Within DD-PBE0 on HSE06 geometries, a tellurium-vacancy complex in diamond cubic elemental silicon (charge -1, spin 1/2, about Cs symmetry, nucleus: Si with 4 Si at 2.36 to 2.39 Å, 4.05 Å from the atom with the most spin, mean of 2 alike) (remark: the isotropic part lacks core polarization) is found to have a ²⁹Si isotropic hyperfine coupling constant of -22.0 MHz and an A<sub>dip</sub>(²⁹Si) (A∥ = A<sub>iso</sub> + 2A_dip) of -3.83 MHz.